Computed values

* MgCd3HgO5 (P1): DFT-PBEsol Debye temperature Θ_D from the average sound velocity 214.7 K
* TiCo5S6 (P-31m): PET-OMat-S (machine-learned potential) Debye temperature Θ_D from the average sound velocity 358.5 K
* Ba₃SnS₄O (R3m, No. 160): DFT-PBEsol Debye temperature Θ_D from the average sound velocity 185.4 K
* Sr₃AsFBr₂ (P4/mmm, No. 123): DFT-HSE06 Debye temperature Θ_D from the average sound velocity 246.6 K
* RbBa₂TaO₅ (Immm, No. 71): DFT-PBEsol Debye temperature Θ_D from the average sound velocity 299.3 K
* VAg₂ (P6/mmm, No. 191): DFT-PBEsol (remark: not the ground state; doubtful) Debye temperature Θ_D from the average sound velocity 315.1 K
* Al₄NP₃ (R3m, No. 160): optB88-vdW Debye temperature Θ_D from the average sound velocity 555.8 K
* Cs₂SeF₄Cl₂ (I4/m, No. 87): DFT-PBEsol Debye temperature Θ_D from the average sound velocity 116.7 K
* GdGeO (C2/m, No. 12): SevenNet-l3i5 (machine-learned potential) Debye temperature Θ_D from the average sound velocity 306.9 K
* Ga₂AlPAs₂ (Cm, No. 8): PET-OMat-S (machine-learned potential) Debye temperature Θ_D from the average sound velocity 364.9 K
* Cd₄BeSeTe₄ (I4̄m2, No. 119): DFT-PBEsol Debye temperature Θ_D from the average sound velocity 183.0 K
* Ta₂CrCo₃ (R3̄m, No. 166): DFT-HSE06 Debye temperature Θ_D from the average sound velocity 460.6 K
* Zn₂ScSn (P4/mmm, No. 123): SOGGA Debye temperature Θ_D from the average sound velocity 369.0 K
* Mg₂ScAg (P4mm, No. 99): DFT-PBEsol Debye temperature Θ_D from the average sound velocity 312.7 K
* Mg₂Cd₃ZnS₆ (P4̄m2, No. 115): DFT-PBEsol Debye temperature Θ_D from the average sound velocity 265.0 K
* hafnium orthosilicate (P2₁/m, No. 11): DFT-r2SCAN Debye temperature Θ_D from the average sound velocity 485.9 K
* B₂NP (Pmc2₁, No. 26): PET-MAD-S 1.6+D3(BJ) (machine-learned potential) Debye temperature Θ_D from the average sound velocity 1274 K
* KHSe (R3m, No. 160): DFT-r2SCAN Debye temperature Θ_D from the average sound velocity 174.1 K
* Nb₂WZn (P4/mmm, No. 123): DFT-HSE06 Debye temperature Θ_D from the average sound velocity 364.4 K
* KTlIn₂Cl₄ (P2/m, No. 10): DFT-PBEsol Debye temperature Θ_D from the average sound velocity 140.3 K
* YCd2AsO6 (R3): DFT-PBEsol Debye temperature Θ_D from the average sound velocity 474.4 K
* CoCuSn₈ (C222, No. 21): DFT-PBEsol Debye temperature Θ_D from the average sound velocity 224.0 K
* RuAuZn₂ (Fm3̄m, No. 225): DFT-PBEsol Debye temperature Θ_D from the average sound velocity 317.0 K
* Ti₃Ir₂NiInAl₂ (Amm2, No. 38): DFT-PBEsol Debye temperature Θ_D from the average sound velocity 408.6 K
* RbY₂InS₄ (P6̄m2, No. 187): BEEF-vdW Debye temperature Θ_D from the average sound velocity 273.1 K
* Cd₂HgZnS₄ (R3m, No. 160): DFT-PBEsol Debye temperature Θ_D from the average sound velocity 219.6 K
* Mg4ZnHgO6 (C2/m): MACE-MPA-0 (machine-learned potential) Debye temperature Θ_D from the average sound velocity 486.6 K
* Cu₂InScO₄ (P2/m, No. 10): DFT-r2SCAN Debye temperature Θ_D from the average sound velocity 385.4 K
* SrYAuSeTe₂ (Cmcm, No. 63): DFT-PBEsol Debye temperature Θ_D from the average sound velocity 206.5 K
* NaAlSnPbO₆ (R3, No. 146): MACE-MPA-0 (machine-learned potential) Debye temperature Θ_D from the average sound velocity 465.1 K
* TiTaNbIr (F4̄3m, No. 216): DFT-PBEsol Debye temperature Θ_D from the average sound velocity 354.5 K
* Sb6WO12 (R-3): DFT-PBEsol Debye temperature Θ_D from the average sound velocity 219.4 K